Calculated properties

compound & space group & system & theory & Seebeck coefficient at 900 K (doping 1e+18 per cm³) [μV/K] & Seebeck coefficient at 900 K (doping 1e+19 per cm³) [μV/K] & Seebeck coefficient at 900 K (doping 1e+20 per cm³) [μV/K] & Seebeck coefficient at 900 K (doping 1e+21 per cm³) [μV/K] \\
\hline
CaMgO2 & Pnma & holes & HSE06 + SOC & 797 & 599 & 401 & 204 \\